First-principles data

## Sr2NiIn2O6 [Cmce]
r²SCAN results
computed lowest unoccupied minus highest occupied band energy on the Brillouin-zone sampling grid (can exceed the band gap, 0 if smaller than 0.1 eV): 0.00 eV

## Mg2MnV2O8 [C2/c]
PBE+U results
computed lowest unoccupied minus highest occupied band energy on the Brillouin-zone sampling grid (can exceed the band gap, 0 if smaller than 0.1 eV): 1.59 eV

## Rb₂Fe₂O₃ [Pnma]
r²SCAN results
computed lowest unoccupied minus highest occupied band energy on the Brillouin-zone sampling grid (can exceed the band gap, 0 if smaller than 0.1 eV): 1.84 eV

## LiYFe [Pnma]
GGA-PBE results
computed lowest unoccupied minus highest occupied band energy on the Brillouin-zone sampling grid (can exceed the band gap, 0 if smaller than 0.1 eV): 0.00 eV

## KFeHf₂F₁₁ [Cm]
PBE+U results
computed lowest unoccupied minus highest occupied band energy on the Brillouin-zone sampling grid (can exceed the band gap, 0 if smaller than 0.1 eV): 4.64 eV

## CrNb₂O₇ [Cm]
PBE+U results
computed lowest unoccupied minus highest occupied band energy on the Brillouin-zone sampling grid (can exceed the band gap, 0 if smaller than 0.1 eV): 0.66 eV

## Rb₅Fe₂VO₆ [I4̄2d]
PBE+U results
computed lowest unoccupied minus highest occupied band energy on the Brillouin-zone sampling grid (can exceed the band gap, 0 if smaller than 0.1 eV): 1.11 eV

## Sr₃IrMnO₇ [I4mm]
r²SCAN results
computed lowest unoccupied minus highest occupied band energy on the Brillouin-zone sampling grid (can exceed the band gap, 0 if smaller than 0.1 eV): 0.00 eV

## K₄Mn₃ZnF₁₂ [Im3̄m]
PBE+U results
computed lowest unoccupied minus highest occupied band energy on the Brillouin-zone sampling grid (can exceed the band gap, 0 if smaller than 0.1 eV): 2.94 eV

## BaMnP₂O₈ [P3̄m1]
r²SCAN results
computed lowest unoccupied minus highest occupied band energy on the Brillouin-zone sampling grid (can exceed the band gap, 0 if smaller than 0.1 eV): 1.52 eV

## InCo₇O₁₂ [Im3̄]
r²SCAN results
computed lowest unoccupied minus highest occupied band energy on the Brillouin-zone sampling grid (can exceed the band gap, 0 if smaller than 0.1 eV): 0.16 eV

## Pd₇Ni₆Hg₆Al₇ [R3̄]
GGA-PBE results
computed lowest unoccupied minus highest occupied band energy on the Brillouin-zone sampling grid (can exceed the band gap, 0 if smaller than 0.1 eV): 0.00 eV

## TmGd₂Ag₃Ga₈ [Immm]
PBE+U results
remark: 4f levels left out
computed lowest unoccupied minus highest occupied band energy on the Brillouin-zone sampling grid (can exceed the band gap, 0 if smaller than 0.1 eV): 0.00 eV

## DyVB₄ [Pbam]
GGA-PBE results
remark: 4f levels left out
computed lowest unoccupied minus highest occupied band energy on the Brillouin-zone sampling grid (can exceed the band gap, 0 if smaller than 0.1 eV): 0.00 eV

## Mg2MnGaO5 [Ima2]
r²SCAN results
computed lowest unoccupied minus highest occupied band energy on the Brillouin-zone sampling grid (can exceed the band gap, 0 if smaller than 0.1 eV): 0.58 eV

## Li₂CrO₂F [C2/m]
r²SCAN results
computed lowest unoccupied minus highest occupied band energy on the Brillouin-zone sampling grid (can exceed the band gap, 0 if smaller than 0.1 eV): 2.76 eV

## KMgMnF₆ [Imma]
r²SCAN results
computed lowest unoccupied minus highest occupied band energy on the Brillouin-zone sampling grid (can exceed the band gap, 0 if smaller than 0.1 eV): 1.17 eV

## Ba₃Ru₂CrO₉ [P6₃/mmc]
PBE+U results
computed lowest unoccupied minus highest occupied band energy on the Brillouin-zone sampling grid (can exceed the band gap, 0 if smaller than 0.1 eV): 0.00 eV

## HgInNiO₄ [Imma]
PBE+U results
computed lowest unoccupied minus highest occupied band energy on the Brillouin-zone sampling grid (can exceed the band gap, 0 if smaller than 0.1 eV): 0.00 eV

## K6PbNiO5 [P-1]
PBE+U results
computed lowest unoccupied minus highest occupied band energy on the Brillouin-zone sampling grid (can exceed the band gap, 0 if smaller than 0.1 eV): 1.72 eV

## PrY₇MnIn₃ [P6₃mc]
GGA-PBE results
remark: 4f levels left out
computed lowest unoccupied minus highest occupied band energy on the Brillouin-zone sampling grid (can exceed the band gap, 0 if smaller than 0.1 eV): 0.00 eV

## Na₄NiTeO₆ [P1̄]
PBE+U results
computed lowest unoccupied minus highest occupied band energy on the Brillouin-zone sampling grid (can exceed the band gap, 0 if smaller than 0.1 eV): 2.17 eV

## TbCoIrGe₂ [P4/nmm]
GGA-PBE results
remark: 4f levels left out
computed lowest unoccupied minus highest occupied band energy on the Brillouin-zone sampling grid (can exceed the band gap, 0 if smaller than 0.1 eV): 0.00 eV

## Nb₆Ni₆C [Fd3̄m]
GGA-PBE results
computed lowest unoccupied minus highest occupied band energy on the Brillouin-zone sampling grid (can exceed the band gap, 0 if smaller than 0.1 eV): 0.00 eV